## *Ta(CH₃)NCl₂ + *H → *TaNCl₂ + *CH₄ step over N-terminated ε-phase TaN(10-11)
rev-vdW-DF2 results
r(Ta···C) of the scissile bond in the transition structure: 3.50 angstrom
C···H distance in the TS geometry (bond making): 1.49 angstrom
ν‡ (magnitude of the imaginary frequency, fixed slab): 1046 cm-1
total net Bader charge of the adsorbed species in the TS geometry: -0.91 e
zero-point vibrational energy correction to the forward reaction barrier: 0.00 eV